First-principles data

| Compound | Symmetry | Case | Method | Remark | Surface energy [J/m²] |
|---|---|---|---|---|---|
| AgFeCl5 | C2/c | (11-1) surface | r2SCAN+rVV10 | - | 0.24 |
| Mn2FeB2 | P4/mbm | (211) surface | DFT-r2SCAN | - | 2.70 |
| Li3MgGa2 | P63/mmc | (10-12) surface | DFT-r2SCAN | - | 0.74 |
| CaSnF4 | P4/mmm | (001) surface | DFT-r2SCAN | may be polar | 2.36 |
| Ca2Ag5 | Ibam | (120) surface | DFT-r2SCAN | - | 0.75 |
| Zr3TlO | Cmcm | (130) surface | DFT-r2SCAN | - | 1.35 |
| Sr2Nb2O7 | P-1 | (201) surface | DFT-r2SCAN | - | 0.72 |
| SrMg3SnN4 | Cm | (010) surface | DFT-r2SCAN | - | 1.63 |